When a $\mathrm{Ga_{Al}}$ center in α-alumina (neutral charge state) is calculated with PBEsol (partly with r2SCAN force constants) + T-matrix (remark: not checked against measurements), the phonon-scattering resonance frequency f$_{res}$ is 5.5 THz.
We ran PBEsol (partly with r2SCAN force constants) + T-matrix on a $\mathrm{F_{i}}$ center in germanium (net charge -1 e) (remark: not checked against measurements; the host's gap nearly or wholly closes in this functional) and found that its phonon-scattering resonance frequency f$_{res}$ is 1.7 THz.
When Pt on C's site in C (Fd-3m) (charge +2) is calculated with PBEsol (partly with r2SCAN force constants) + T-matrix (remark: not checked against measurements; from a small supercell, whose images affect the defect strongly), the phonon-scattering resonance frequency f$_{res}$ is 4.6 THz.
When substitutional Er on the C site in 4H-silicon carbide (polytype 4H, site C(k), defect charge +3, Er off-site after relaxation, similar to interstitial + adjacent vacancy) is calculated with PBEsol (partly with r2SCAN force constants) + T-matrix (remark: not checked against measurements; the defect's scattering is probably a little low; a weak resonance can come from the cell's size; from a small supercell, whose images affect the defect strongly; sensitive to a small gap between the defect's levels), the phonon-scattering resonance frequency f$_{res}$ is 2.5 THz.